First-principles data

Formula & System & Functional & Remark & Result \\
\hline
antiparallel bilayer of GaSe-type AlS on PtS2 sliding from AbC AccA to AbC BaaB stacking & site letters run upward, cations lowercase and anions uppercase, layers constrained to equal in-plane lattice constants & rev-vdW-DF2 & not checked against measurements; this method probably binds layers somewhat too strongly & interlayer binding energy (in AbC AccA stacking) 18.09 meV/Å²; sliding barrier (out of AbC AccA stacking) 18.54 meV per unit cell; sliding barrier per area (out of AbC AccA stacking) 1.693 meV/Å²; sliding barrier (out of AbC BaaB stacking) 14.95 meV per unit cell \\
a bilayer of GaSe-type Ga2SSe (Se-Ga-Ga-S from the bottom) on PtSe2 sliding from AbC AccA to AbC BaaB stacking & sites lettered from the bottom, anions in capitals, strained to a common lattice & rev-vdW-DF2 & not checked against measurements; sensitive to the choice of valence shells & interlayer binding energy (in AbC BaaB stacking) 17.79 meV/Å²; sliding barrier (out of AbC BaaB stacking) 18.89 meV per unit cell; sliding barrier per area (out of AbC BaaB stacking) 1.592 meV/Å²; sliding barrier (out of AbC AccA stacking) 16.14 meV per unit cell; peak interlayer shear stress (out of AbC BaaB stacking) 363 MPa \\
5-layer WS$_{2}$ in AbA BaB CbC BaB AbA stacking & site letters run upward through the stack, cations lowercase and anions uppercase & optB86b-vdW & not checked against measurements; this method probably binds layers somewhat too strongly & interlayer binding energy (per interface) 25.26 meV/Å² \\
a bilayer of PtSSe (Se-Pt-S from the bottom) on ZrS2 sliding from AbC AcB to AbC BaC stacking & sites lettered from the bottom, anions in capitals, strained to a common lattice & optB86b-vdW & not checked against measurements; sensitive to the choice of valence shells & interlayer binding energy (in AbC AcB stacking) 22.14 meV/Å²; sliding barrier (out of AbC AcB stacking) 23.81 meV per unit cell; sliding barrier per area (out of AbC AcB stacking) 2.076 meV/Å²; sliding barrier (out of AbC BaC stacking) 5.45 meV per unit cell; peak interlayer shear stress (out of AbC AcB stacking) 406 MPa \\
a bilayer of PtSSe (S-Pt-Se from the bottom) on GaS sliding from AbbA BcA to AbbA CaB stacking & sites lettered from the bottom, anions in capitals, strained to a common lattice & r²SCAN+rVV10 & not checked against measurements & interlayer binding energy (in AbbA BcA stacking) 17.26 meV/Å²; sliding barrier (out of AbbA BcA stacking) 19.19 meV per unit cell; sliding barrier per area (out of AbbA BcA stacking) 1.718 meV/Å²; sliding barrier (out of AbbA CaB stacking) 16.63 meV per unit cell \\
a bilayer of WSSe (S-W-Se from the bottom) on WSSe (Se-W-S from the bottom) sliding from AbA BcB to AbA CaC stacking & at +4% biaxial strain, sites lettered from the bottom, anions in capitals & rev-vdW-DF2 & not checked against measurements; sensitive to the choice of valence shells & interlayer binding energy 21.86 meV/Å²; sliding barrier 19.01 meV per unit cell; sliding barrier per area 1.941 meV/Å²; peak interlayer shear stress 506 MPa \\
monolayer H-MoTe$_{2}$ on a polar CuGaP$_{2}$Se$_{6}$ monolayer & √3×√3 on 1×1 cells, rotated by 30°, the polar layer strained to fit, the polar layer's dipole away from H-MoTe2, which lies on its side without the Cu & rev-vdW-DF2 & not checked against measurements; the polarity is only the starting one, as the polar layer doesn't keep both; sensitive to the choice of valence shells & interlayer binding energy 22.13 meV/Å²; interlayer spacing between the facing atomic planes 3.330 Å \\
AbbA–CaaC–AbbA–BccB-stacked 4L GaS & site letters run upward through the stack, cations lowercase and anions uppercase & optB86b-vdW & not checked against measurements; this method probably binds layers somewhat too strongly & interlayer binding energy (per interface) 19.26 meV/Å² \\
an antiparallel bilayer of BN sliding from Ab Ba to Ab Cb stacking & sites lettered from the bottom, anions in capitals & rev-vdW-DF2 & not checked against measurements; this method probably binds layers somewhat too strongly & interlayer binding energy (in Ab Ba stacking) 19.94 meV/Å²; sliding barrier (out of Ab Ba stacking) 5.48 meV per unit cell; sliding barrier per area (out of Ab Ba stacking) 1.005 meV/Å²; sliding barrier (out of Ab Cb stacking) 1.62 meV per unit cell \\
bilayer of SnSSe (S-Sn-Se from the bottom) on SnSSe (Se-Sn-S from the bottom) sliding from AcB CaB to AcB AbC stacking & site letters run upward through the stack, cations lowercase and anions uppercase & optB86b-vdW & not checked against measurements; sensitive to the choice of valence shells & interlayer binding energy 20.16 meV/Å²; sliding barrier 22.31 meV per unit cell; sliding barrier per area 1.831 meV/Å²; peak interlayer shear stress 429 MPa \\
a bilayer of ZrSSe (Se-Zr-S from the bottom) on PtSe2 sliding from AbC AcB to AbC BaC stacking & sites lettered from the bottom, anions in capitals, strained to a common lattice & rev-vdW-DF2 & not checked against measurements; sensitive to the choice of valence shells & interlayer binding energy (in AbC BaC stacking) 20.38 meV/Å²; sliding barrier (out of AbC BaC stacking) 26.85 meV per unit cell; sliding barrier per area (out of AbC BaC stacking) 2.249 meV/Å²; sliding barrier (out of AbC AcB stacking) 9.84 meV per unit cell; peak interlayer shear stress (out of AbC BaC stacking) 454 MPa \\
4-layer stack of H-MoTe2 in AbA BcB CbC BaB stacking & site letters run upward through the stack, cations lowercase and anions uppercase & optB86b-vdW & not checked against measurements; sensitive to the choice of valence shells & interlayer binding energy (per interface) 25.30 meV/Å² \\